Simulation summary

Formula  Space group  System  Functional  Distance between the Al-N neighbours that the load stretches most (at 7% biaxial strain) [Å]  Distance between the Al-N neighbours that the load stretches most (at 7.5% biaxial strain) [Å]  Distance between the Al-N neighbours that the load stretches most (at 7.8% biaxial strain) [Å]  Distance between the Al-N neighbours that the load stretches most (at 8% biaxial strain) [Å]
AlN  P63mc  wurtzite, equibiaxial tensile strain in the (0001) plane, out-of-plane stress relaxed  DFT (r2SCAN)  1.969  1.971  1.970  1.936